Calculated properties

Compound, Symmetry, Case, Method, Result
BaSiS3, C2/m, -, DFT-PBEsol, static εr 13.9
CsRbIn2Br6, Cm, -, DFT-r2SCAN, mean electronic dielectric constant ε∞ 2.851; polarization-averaged long-wavelength refractive index 1.688
orthorhombic CdLa, #63, -, MACE-MPA-0 (machine-learned potential), frequency of the lowest Γ-point optical mode (negative values denote imaginary frequencies) 47.95 cm⁻¹
monoclinic LuO2, #12, -, PET-OMAD-S (machine-learned potential), "lattice thermal conductivity at 300 K, averaged over x, y and z 3.849 W/(m·K); isotopically pure lattice thermal conductivity κ_pure at 300 K, averaged over x, y and z 3.850 W/(m·K)"
orthorhombic Mg2LiNaB2N4, #21, -, AFQMC, E_coh 4.671 eV atom⁻¹
ZrPtS3Te, P3m1, -1% biaxial strain in the (0001) plane, DFT (LDA), DOS near EF (about ±0.2 eV) 0.249 states/eV per atom; strain energy per atom 2.150 meV/atom; mean in-plane normal stress in the tension-positive convention -1.514 GPa
monoclinic Pt2Ta2HfS10, #12, under biaxial strain of -0.75% in the (100) plane, r²SCAN+D3(BJ), d_max from Pt to its first coordination shell 2.413 angstrom; ε⊥ (normal to the (100) plane) 0.728 %
NbAu2, P6/mmm, at 8 GPa, optB86b-vdW, frequency of the lowest Γ-point optical mode (negative values denote imaginary frequencies) 55.54 cm⁻¹